First-principles data

monoclinic zirconia, substitutional Sc on the Zr site, charge 0, spin 1/2, about C1 symmetry, nucleus: Zr with 7 O at 2.05 to 2.26 Å, 2.26 Å from the atom with the most spin by HSE06 (remark: a lower, rearranged state exists; the isotropic part is numerically unsure by about 3 MHz; the isotropic part lacks core polarization) -> isotropic ⁹¹Zr hyperfine coupling a 8.44 MHz